Computed values

| Compound | Symmetry | System | Method | Result |
|---|---|---|---|---|
| Tl3SrNi2F9 | P-3m1, No. 164 | - | r2SCAN+U | basal-plane hole effective mass 3.3 m_0; c-axis hole mass m_h,c 26 m_0 |
| CeYBr3 | C2/m, No. 12 | - | r2SCAN+rVV10 | formation enthalpy -1.74 eV per atom |
| KNaAg2I4 | I222 | - | r2SCAN+rVV10 | hole mass along the b-axis 0.38 m_0; hole eff. mass (a direction) 0.56 m_0; c-axis hole mass m_h,c 1.0 m_0 |
| Fe2TiSn | P4/mmm, No. 123 | - | DFT-r2SCAN | wavelength at the reflectance minimum 460 nm; reflectance at the dip 44 % |
| Sr2La6Cu3IrO16 | C2/m | - | DFT-r2SCAN | elastic constant C46 15.5 GPa |
| KTb2CuS4 | Cmcm, No. 63 | - | DFT-r2SCAN | bulk modulus B 58 GPa |
| Cs2Ce2CdS6 | C2/m, No. 12 | - | r2SCAN+rVV10 | ΔE_hull 60 meV/atom; cohesive energy 4.40 eV per atom; ρ 4.12 g/cm^3 |
| CaMg4Cu2 | Cmmm, No. 65 | - | DFT-r2SCAN | ε_2^inter(0.5 eV) 101; ε_2^inter(0.75 eV) 47; ε_2^inter(1 eV) 24; ε_2^inter(1.25 eV) 18; ε_2^inter(1.5 eV) 11; ε_2^inter(2 eV) 7.6 |
| RbBe2UCl8 | R-3 | - | r2SCAN+U | Rb 4p orbital occupancy per atom 6.0; Rb 4p-band center vs. VBM (occupied states) -10.55 eV; U 6d orbital occupancy per atom 1.5; U 5f orbital occupancy per atom 3.2; U 5f-band center vs. VBM (occupied states) -0.06 eV; Cl 3p orbital occupancy per atom 5.4 |
| Ca2Ni6GeC | R-3m | - | DFT-r2SCAN | ε_2^inter(0.5 eV) 77; ε_2^inter(0.75 eV) 62; ε_2^inter(1 eV) 43; ε_2^inter(1.25 eV) 28; ε_2^inter(1.5 eV) 19; ε_2^inter(2 eV) 12 |
| Tl2SrSnO6 | R3, No. 146 | - | DFT-r2SCAN | formation enthalpy -1.57 eV per atom |
| Ti8Ir2Ga | C2/m, No. 12 | - | DFT-r2SCAN | cell volume per atom 15.9 Å^3/atom |
| ScHf2 | C2/c, No. 15 | - | DFT-r2SCAN | Drude plasma frequency 3.00 eV; rms electron group velocity at E_F 3.12 ×10⁵ m/s; figure of merit ρ_0λ 18.4 ×10⁻¹⁶ Ω m²; lowest Drude plasma frequency 2.86 eV; maximum plasma frequency 3.12 eV; product of bulk resistivity and mean free path (ρ_0λ) along the optimal axis 17.4 ×10⁻¹⁶ Ω m² |
| Zr4PdPt3 | Pm, No. 6 | - | DFT-r2SCAN | Zr-4d N(E_F) per eV per Zr atom 0.87; Pd-4d N(E_F) per eV per Pd atom 0.13; Pt-5d N(E_F) per eV per Pt atom 0.12 |
| IrPd2In3 | Cmmm, No. 65 | - | DFT-r2SCAN | Ir-5d N(E_F) per eV per Ir atom 0.87; Pd-4d N(E_F) per eV per Pd atom 0.25; In-5s N(E_F) per eV per In atom 0.059; In-5p N(E_F) per eV per In atom 0.28 |
| RuIrPd2 | R3m | 193Ir Mössbauer spectrum | DFT-r2SCAN | Ir IS vs. Ir metal 0.44 mm/s |
| LaPdPtGa | P-3m1, No. 164 | - | DFT-r2SCAN | Pd–Ga nearest-neighbor distance 2.62 Å; Pt–Ga nearest-neighbor distance 2.65 Å; La–Pt nearest-neighbor distance 3.06 Å |
| Li2PtTeO6 | Pnn2, No. 34 | - | DFT-r2SCAN | mean atoms-in-molecules (AIM) charge on Li 0.91 e; mean atoms-in-molecules (AIM) charge on Pt 1.67 e; mean atoms-in-molecules (AIM) charge on Te 3.34 e; mean atoms-in-molecules (AIM) charge on O -1.14 e |
| Sr2MgP2 | Ibam, No. 72 | - | r2SCAN+rVV10 | modulus of rigidity (G) 25.7 GPa; tensile modulus 65.9 GPa; Poisson ratio 0.28; ρ 3.30 g/cm^3; inverse volume compressibility 50.1 GPa; universal elastic anisotropy (A_U) 0.90 |
| Ca6Mg2O | Fm-3m, No. 225 | - | DFT-r2SCAN | formation enthalpy -0.69 eV per atom |
| Y8PdGa2 | C2/m, No. 12 | - | DFT-r2SCAN | avg. Bader vol. (Y) 23.1 Å³; avg. Bader vol. (Pd) 39.4 Å³; avg. Bader vol. (Ga) 37.8 Å³ |
| SnGeSb2 | R-3m | - | r2SCAN+rVV10 | Sn 5s orbital occupancy per atom 1.6; E_F-referenced center of mass of the occupied Sn 5s partial DOS -6.95 eV; Sn 5p orbital occupancy per atom 2.4; E_F-referenced center of mass of the occupied Sn 5p partial DOS -3.52 eV; Ge 4s orbital occupancy per atom 1.6; E_F-referenced center of mass of the occupied Ge 4s partial DOS -8.00 eV |
| C2H2K2N8O5 | Pnna | - | r2SCAN+rVV10 | conduction-band effective mass 6.00 m_0 |
| La8RuRh2 | C2/m, No. 12 | - | DFT-r2SCAN | avg. Bader vol. (La) 33.5 Å³; avg. Bader vol. (Ru) 33.3 Å³; avg. Bader vol. (Rh) 33.2 Å³ |